Simulation summary

* Nd2Fe15Co2 (R-3m): r2SCAN meta-GGA net magnetic moment excluding 4f moments 42.08 μB per formula unit, non-4f contribution to the magnetisation 1.84 T, percentage spin polarisation at E_F without 4f moments -53
* LaYCo2Si4 (Pm): r2SCAN meta-GGA compression modulus 123 GPa